First-principles data

We ran HSE06 on fluorine substituting for oxygen (F_O) in monoclinic zirconia (space group P2_1/c, #14) (charge 0, spin 1/2, on the O site with 3 Zr at a mean 2.09 Å, about C1 symmetry, nucleus: Zr with 7 O at 2.06 to 2.29 Å, 5.73 Å from the atom with the most spin) (remark: hardly checked against measurements for such a metal; much of the isotropic part may be the PAW potential's error; the isotropic part is numerically unsure by about 3 MHz; the orbital term is left out, and may be large; the isotropic part lacks core polarization) and found that its isotropic ⁹¹Zr HFCC is -6.82 MHz.
We ran HSE06 on C on O's site in HfZrO4 (space group Pc) (polar orthorhombic phase, Hf and Zr in alternate (001) planes, charge +3, spin 1/2, on the O site with 2 Hf and 2 Zr at a mean 2.19 Å, about C1 symmetry, nucleus: Zr with 6 O at 2.06 to 2.19 Å and 1 C at 2.32 Å, 2.32 Å from the atom with the most spin) (remark: the isotropic part is numerically unsure by about 3 MHz; the isotropic part lacks core polarization) and found that its isotropic ⁹¹Zr HFCC is -3.18 MHz.